| Crystal | Space group | System | Method | Remark | Result |
|---|---|---|---|---|---|
| WO3 | Pm-3m | Re substituting for W, 1 in 8 | DFT (PBEsol) | doubtful | total magnetic moment per cell 0.330 Bohr magnetons; maximum atom-resolved spin moment 0.055 Bohr magnetons |
| NbCl3Br | C2/m | neutral Cu interstitial, 30-atom cell | rVV10 | - | total magnetic moment per cell 1 Bohr magnetons; maximum atom-resolved spin moment 0.294 Bohr magnetons |
| NaAgCl6 | P-1 | neutral Cl vacancy (3-fold site), 32-atom cell | r2SCAN+D3(BJ) | - | total magnetic moment per cell 1 Bohr magnetons; maximum atom-resolved spin moment 0.332 Bohr magnetons |
| CsScMnBr6 | P312 | Cl substituting for Br, 5.56% Cl | MS0 | - | total magnetic moment per cell 15 Bohr magnetons; maximum atom-resolved spin moment 4.555 Bohr magnetons |
| In2Ga5Sb7 | R3m | neutral Ga vacancy (site 4 of 5), 42-atom cell | DFT (PBEsol) | doubtful: the moment doesn't fit the electron count, so bands are partly filled on this k-mesh | total magnetic moment per cell 0.556 Bohr magnetons; maximum atom-resolved spin moment 0.063 Bohr magnetons |
| Rb2CuAuCl6 | I4/mmm | neutral Cl-on-Au antisite, 40-atom cell | HSE06 hybrid DFT | - | total magnetic moment per cell 0.000 Bohr magnetons |
| wurtzite-derived BeSiN2 | - | In on the Si site, 1 in 8 | r2SCAN+D3(BJ) | - | total magnetic moment per cell 1 Bohr magnetons; maximum atom-resolved spin moment 0.232 Bohr magnetons |
| HfTa5C6 | C2/m | Mn on the Ta site (site 3 of 3), 1 in 15 | r2SCAN meta-GGA | doubtful | total magnetic moment per cell 3.702 Bohr magnetons; maximum atom-resolved spin moment 3.400 Bohr magnetons |
| CaTi2O4-type MgAl2O4 | - | Ti on the Al site, 1 in 12 | r2SCAN meta-GGA | - | total magnetic moment per cell 1 Bohr magnetons; maximum atom-resolved spin moment 0.702 Bohr magnetons |
| Cr2Se2ClI | Pmm2 | S on the I site, 1 in 4 | r2SCAN+rVV10 | - | total magnetic moment per cell 23 Bohr magnetons; maximum atom-resolved spin moment 3.009 Bohr magnetons |
| CsAgS3 | C2/c | Sb on the S site (6-fold site), 1 in 24 | DFT (PBEsol) | - | total magnetic moment per cell 1 Bohr magnetons; maximum atom-resolved spin moment 0.213 Bohr magnetons |
| TiV2Se6 | - | neutral Ti on the vanadium site in a sheet, 27-atom cell | r2SCAN meta-GGA | doubtful | total magnetic moment per cell 6.645 Bohr magnetons |
| wolframite-type NiMoO4 | P2/c | Ir on the Mo site, 1 in 4 | r2SCAN+rVV10 | not the ground state | total magnetic moment per cell 7 Bohr magnetons; maximum atom-resolved spin moment 1.579 Bohr magnetons |
| K3Ta2NbO9 | Cmmm | neutral O vacancy (site 2 of 4), 30-atom cell | HLE16 | doubtful | total magnetic moment per cell 2 Bohr magnetons |
| GaAlO3 | Cm | Pb on the Ga site (site 2 of 3), 1 in 9 | mTASK | - | total magnetic moment per cell 1 Bohr magnetons; maximum atom-resolved spin moment 0.295 Bohr magnetons |
| Ruddlesden-Popper Ba2ZrO4 | - | Ti on the Ba site, 1 in 10 | vdW-DF2 | doubtful: the moment doesn't fit the electron count, so bands are partly filled on this k-mesh | total magnetic moment per cell 1.779 Bohr magnetons; maximum atom-resolved spin moment 0.911 Bohr magnetons |